We ran r²SCAN molecular dynamics on the recoil ejection of Si2HF3 from the surface of (111)-oriented Si slab with one Si-H bond per top atom, to which 2.6 HF per nm² is then added (T = 0 K, supercell area 1.15 nm², one trajectory following a 15.97 eV outward normal recoil of the whole Si2HF3 species, with its Si atom 2.96 Å deeper than the topmost atom and 2 Si–Si bonds to the surface) and found that its sum of the sphere-projected local magnetic moments on the Si2HF3 at 80.8 fs is 0.00 μ_B.
We ran B2GP-PLYP-D3(BJ)//ωB97X-D3(BJ) on the gas-phase dissociative ionization e⁻ + Pt(CO)3(PMe3) → Pt(CO)3⁺ + PMe3 + 2 e⁻ (remark: not checked against measurements) and found that its thermodynamic threshold energy at 0 K is 10.11 eV.
We ran r²SCAN-D4//ωB97X-D3(BJ) on the gas-phase protolysis TaH(CH3O)4 + H2 → TaH2(CH3O)3 + CH3OH (remark: the same calculation in ωB97M-V missed its lab check on activation energies; the saddle lies below the separated products) and found that its enthalpy barrier at 298 K with respect to the free reactants on the singlet potential energy surface is 113.1 kJ mol⁻¹.
When the sublimation 2 BeCl2(s) → Be2Cl4(g) (framework structure, space group I41/acd, 16 formula units per primitive cell) is calculated with r²SCAN-D4//rev-vdW-DF2 (remark: the same calculation in rev-vdW-DF2 missed its lab check on differences between like compounds), the electronic energy change on sublimation (no vibrational terms) is 159.5 kJ mol⁻¹ and the molar enthalpy of sublimation at T = 298 K is 155.6 kJ mol⁻¹.
We ran HSE06 on interstitial H next to interstitial H in cubic Y2O3 (Ia-3) (charge +1, spin 1/2, about C1 symmetry, nucleus: Y with 6 O at 2.28 to 2.30 Å and 1 H at 2.44 Å, 2.44 Å from the atom with the most spin) (remark: this charge is never the stable one) and found that its spin density integrated over the atom's Voronoi cell is -0.002 electrons, its local s-channel spin population (PAW-sphere projection) is -0.002 electrons, its p-orbital spin population in the atom's PAW sphere is -0.003 electrons, its d-projected spin magnetization within the atom's PAW sphere is -0.001 electrons and its f-projected spin magnetization within the atom's PAW sphere is 0.003 electrons.
We ran ωB97M-V//ωB97X-D3(BJ) on the gas-phase protolysis Rh(EtCp)(chd) + CH3OH → Rh(CH3O)(chd) + EtCpH (EtCpH: 1-ethylcyclopentadiene, chd: 1,3-cyclohexadiene) (remark: this method missed its lab check on activation energies; the saddle lies below the separated products) and found that its enthalpy barrier at 298 K with respect to the free reactants on the singlet potential energy surface is 131.5 kJ mol⁻¹.
When the reaction O-Ti(OEt)3* + H2O → O-Ti(OH)(OEt)2* + EtOH (co-reactant's ligand exchange; following O-H* + Ti(OEt)4 → O-Ti(OEt)3* + EtOH; the grafted Ti is bonded to one O of the surface) on OH-terminated α-cristobalite SiO2(101) with 4.9 OH nm⁻² as single silanols (cell area 1.63 nm²) is calculated with transition-state theory on HSE06-D3(BJ)//r²SCAN+rVV10 (remark: r2SCAN+rVV10 missed its lab check on barriers; the products lie above the transition state), the log_10 k(400 °C) for barrier crossing by the adsorbed reactant (k in s⁻¹) is 10.3.
When H at an interstitial site in amorphous In-Si oxide (In:Si = 5:1 at. ratio) (independent structural model 6 with 155 atoms) is calculated with r²SCAN (remark: a learned potential made the glass; not checked against measurements; the RPA puts such levels lower in energy), the (+1/-1) CTL below the CBM (minimum-energy site for each charge, hydridic H only at -1) is -1.24 eV and the Ec − E(+1/-1), lowest-energy site for each charge state is -0.72 eV.